DFT results

formula & symmetry & case & theory & remark & specific surface energy [J/m²] \\
\hline
Pd$_{2}$Co(001) slab & #12 & 17.8 Å film & hybrid DFT (HSE06) & doubtful: it includes the strain energy of another functional's geometry & 1.00 \\
FeB (iron monoboride) & #63 & (100) surface plane, 8.5 Å film & PET-OMat-S (machine-learned potential) & - & 3.15 \\
Rh$_{2}$Ca$_{2}$Sb(100) slab & #15 & 4.8 Å film & DFT-PBEsol & - & 1.20 \\
AuAg$_{3}$Se$_{2}$(10-10) slab & #155 & 6.3 Å film & DFT (r2SCAN) & doubtful: it includes the strain energy of another functional's geometry & 0.26 \\
Au$_{2}$MgBa(11-20) slab & #166 & 14.1 Å film & MACE-MPA-0 (machine-learned potential) & - & 0.55 \\
rock-salt ZrN & Fm-3m & (001) surface, 11.4 Å film & DFT (LDA) & doubtful: it includes the strain energy of another functional's geometry & 1.91 \\
CuNiRhTa(100) slab & #119 & 7.6 Å film & hybrid DFT (HSE06) & doubtful: it includes the strain energy of another functional's geometry & 2.63 \\
AlGa$_{2}$(001) slab & #123 & 12.2 Å film & r2SCAN+D3(BJ) & - & 0.75 \\
Mg2CdSe2Te & Cmc21 & (100) surface, 13.0 Å film & PET-OMAD-S (machine-learned potential) & - & 0.42 \\
AlCo$_{2}$Ir(110) slab & #123 & 5.5 Å film & DFT (r2SCAN) & - & 1.93 \\
Fe2Pd8Al & C2/m & (100) surface, 6.6 Å film & hybrid DFT (HSE06) & doubtful: it includes the strain energy of another functional's geometry & 1.65 \\
SrPd2In & R-3m & (11-20) surface, 11.5 Å film & mBEEF & doubtful: it includes the strain energy of another functional's geometry & 0.87 \\
Fe4Co3PtNi2 & P4mm & (110) surface, 6.0 Å film & MACE-MPA-0 (machine-learned potential) & - & 2.08 \\
MgBa$_{2}$O$_{3}$(001) slab & #15 & 18.7 Å film & SG4 & doubtful: it includes the strain energy of another functional's geometry & 0.68 \\
ordered Cs$_{0.5}$Na$_{2.5}$Bi(11-20) slab & #156 & 10.9 Å film & DFT (LDA) & doubtful: it includes the strain energy of another functional's geometry & 0.38 \\
NiIr$_{2}$(010) slab & #71 & 12.9 Å film & rev-vdW-DF2 & doubtful: it includes the strain energy of another functional's geometry & 3.06 \\
Sn$_{2}$AuRh(11-20) slab & #164 & 10.4 Å film & DFT-PBEsol & - & 1.13 \\
GaAuHf$_{4}$N$_{2}$(11-20) slab & #187 & 8.0 Å film & hybrid DFT (HSE06) & doubtful: it includes the strain energy of another functional's geometry & 2.03 \\
Bi$_{3}$PS$_{3}$(010) slab & #11 & 10.2 Å film & DFT-PBEsol & - & 0.55 \\
Ir$_{3}$Ta(0001) slab & #166 & 11.1 Å film & r2SCAN+SOC & doubtful: it includes the strain energy of another functional's geometry & 2.83 \\
InBN$_{2}$(110) slab & #122 & 4.8 Å film & HSEsol & doubtful: it includes the strain energy of another functional's geometry & 1.39 \\
rhombohedral Sc$_4$Pd$_2$AgIn (10$\bar{1}$0) surface & R$\bar{3}$m, rhombohedral & 4.1 Å film & SevenNet-l3i5 (machine-learned potential) & - & 0.92 \\
Au$_{5}$MgSr(100) slab & #119 & 10.7 Å film & mBEEF & doubtful: it includes the strain energy of another functional's geometry & 0.85 \\
NiFeGe(10-10) slab & #194 & 10.4 Å film & optB88-vdW & not the ground state; doubtful: it includes the strain energy of another functional's geometry & 1.57 \\